{"compound": "Rb2PdBrCl3", "space_group": "Amm2", "method": "r²SCAN + SOC", "spin-orbit split-off energy [eV]": 0.23, "energy separation of the spin-split valence bands [meV]": 0.00, "conduction-band spin splitting Δc [meV]": 0.00}
{"compound": "monoclinic B₂BrCl₅", "space_group": "Pm, No. 6", "method": "r²SCAN+rVV10 shifted to the HSE06 gap", "refractive index n (λ → ∞)": 1.68, "high-frequency dielectric constant ε∞": 2.84, "refractive index n (λ = 589 nm)": 1.71, "long-wavelength refractive-index anisotropy": 0.210, "birefringence Δn at 589 nm": 0.228, "Abbe number (νd)": 41}
{"compound": "cubic IrTiSr₂O₆", "space_group": "Fm3̄m, No. 225", "method": "DFT (r2SCAN)", "avg. spin mag. moment per Ir (own + induced) [μB]": 0.97}
{"compound": "La4RuSeS2", "space_group": "P2/m", "method": "r²SCAN+rVV10", "Im ε_inter at ħω = 0.5 eV": 25, "Im ε_inter at ħω = 0.75 eV": 11, "Im ε_inter at ħω = 1 eV": 6.3, "Im ε_inter at ħω = 1.25 eV": 5.9, "Im ε_inter at ħω = 1.5 eV": 7.3, "Im ε_inter at ħω = 2 eV": 7.9}
{"compound": "monoclinic Bi₄ScY₂Ca", "space_group": "P2/m, No. 10", "method": "r²SCAN+rVV10", "L*": 67, "a* value": 3, "b* coordinate in CIELAB colour space": -4, "chroma (C*ab)": 5}
{"compound": "half-Heusler lithium zinc antimonide", "method": "hybrid DFT (HSE06)", "computed Eg (direct) [eV]": 1.57, "computed SOC-corrected band gap [eV]": 1.16, "computed lowest direct energy gap with spin–orbit effects [eV]": 1.33}
{"compound": "PtAlTaO6", "space_group": "P42nm", "method": "DFT (r2SCAN)", "2p orbital population per O atom (occupied states)": 5.0, "centre of gravity of the occupied O 2p states with respect to the top of the valence band [eV]": -3.70}
{"compound": "rhombohedral VRb₃Cs₃Br₈", "space_group": "R3̄m, No. 166", "method": "r²SCAN+U+rVV10", "volume per atom [A^3/atom]": 43.4}
{"compound": "CuPS3", "space_group": "C2/m", "method": "r²SCAN+rVV10", "magnetisation μ0M [T]": 0.11, "spin polarisation at the Fermi level [%]": -41}
{"compound": "Cu2NiF5", "space_group": "Cmcm", "method": "r²SCAN+U", "computed bandgap [eV]": 0.00}
{"compound": "Ca6As3P", "space_group": "P21/c", "method": "r²SCAN+rVV10 shifted to the HSE06 gap", "refractive index n (λ → ∞)": 2.74, "high-frequency dielectric constant ε∞": 7.50, "refractive index n (λ = 589 nm)": 3.44, "long-wavelength refractive-index anisotropy": 0.048, "birefringence Δn at 589 nm": 0.125, "direct-transition absorption onset at α = 1 × 10⁴ cm⁻¹ [eV]": 1.93}
{"compound": "monoclinic La₃AsPO", "space_group": "P2₁/m, No. 11", "method": "r²SCAN+rVV10", "mean La Bader volume [Å^3]": 25.4, "mean As Bader volume [Å^3]": 39.1, "mean P Bader volume [Å^3]": 33.7, "mean O Bader volume [Å^3]": 13.8}